Computed values

Within HSE06 on r2SCAN geometries, a hydroxyl's H at interstitial H (charge +1) in amorphous InGaZnO4 of low density (4.75 g/cm³) (remark: such values missed their lab check, which had only other elements; a learned potential made the glass; some sites aren't minima in HSE06; some sites include a lasting rearrangement of the glass) is found to have a size of the quadrupole coupling C_Q of ²H (mean over the 3 sites where its O is bonded to 2 In and 1 Ga) of 0.238 MHz, a size of the quadrupole coupling C_Q of ²H (mean over the 3 sites where its O is bonded to 2 In and 1 Zn) of 0.281 MHz, a size of the quadrupole coupling C_Q of ²H (mean over the 3 sites where its O is bonded to 3 In) of 0.246 MHz, a size of the quadrupole coupling C_Q of ²H (mean over the 3 sites where its O is bonded to 1 In and 1 Ga) of 0.282 MHz, a size of the quadrupole coupling C_Q of ²H (mean over the 3 sites where its O is bonded to 1 In, 1 Ga and 1 Zn) of 0.258 MHz and a size of the quadrupole coupling C_Q of ²H (mean over the 7 sites where its O is bonded to 1 In and 2 Zn) of 0.241 MHz. the IrCl(CO)2···H2O precursor complex on the gas-phase oxidative-addition pathway to IrH(OH)Cl(CO)2 (calculated as a singlet) was studied in ωB97M-V//ωB97X-D3(BJ) (remark: not checked against measurements), where its enthalpy at 298 K relative to the separated reactants equals -110.8 kJ/mol. the Si(SH) + F channel of gas-phase SiF(SH) dissociation was studied in ωB97M-V//ωB97X-D3(BJ) (remark: not checked against measurements), where its bond dissociation energy at 0 K equals 6.20 eV. interstitially incorporated H close to where the SiO2 film meets the Si(001) substrate in model 2 (0.4 Å into Si from interface 2, 2 Si bonds at q = +1, 1 Si bonds at q = -1) was studied in DFT-HSE06 (remark: one site in one model), where its net spin moment (charge state 0) equals 1 μB, its length of the H atom's shortest bond, to Si (charge state 0) equals 1.47 Å, its intrinsic atomic orbital (IAO) charge of the H atom (charge state 0) equals -0.10 e and its largest Hirshfeld spin of one atom, on Si (charge state 0) equals 0.40 μB. Within DFT-r2SCAN, an O atom (bonded to 4 Zn; 3.20 Å from the defect) at interstitial H (charge +1; as a hydroxyl; nearest metals Zn at 2.4 Å, Zn at 2.5 Å, Zn at 2.6 Å, Zn at 2.6 Å and Zn at 2.7 Å) in amorphous indium-zinc oxide (1:5 In:Zn) (remark: such values missed their lab check; a learned potential made the glass; includes a lasting rearrangement of the glass; the sign means little, as η is near 1) is found to have a quadrupole coupling C_Q of ¹⁷O of -2.02 MHz and a field-gradient asymmetry η of 0.94. Pca2₁ Hf0.5Zr0.5O2 with 12.5% Sb on cation sites, compensated by vacancies on 3.12% of O sites (zero external stress, single Hf14Zr14Sb4O62 SQS cell, concerted ferroelectric switching via tetragonal geometry) was studied in DFT-r2SCAN (remark: not checked against measurements), where its switching barrier equals 51.0 meV per formula unit, its energy of the reversed state relative to the start, with the dopants left in place equals 26.7 meV per formula unit and its spontaneous polarization (half the charge switched along c) equals 34.8 μC/cm². CH3CNCH(a) → CH2CNCH(a) + H(a) on the Ir(111) facet was studied in harmonic transition-state theory on optB88-vdW//rev-vdW-DF2 (remark: the same calculation in rev-vdW-DF2 missed its lab check on barriers), where its log10 of the forward rate constant in s⁻¹ (200 °C) equals 6.6, its log10 of the forward rate constant in s⁻¹ (300 °C) equals 7.7, its log10 of the forward rate constant in s⁻¹ (400 °C) equals 8.5 and its log10 of the backward rate constant in s⁻¹ (300 °C, per site at unit coverages) equals 7.1. Within HSE06 on r2SCAN+rVV10 geometries, the 180° DW on (10-10) in wurtzite-type CuI (m-plane IDB*, -3% basal-plane biaxial strain) (remark: not checked against measurements; a lower form on the path isn't counted) is found to have a barrier for the whole wall to move one step of 115.4 mJ/m².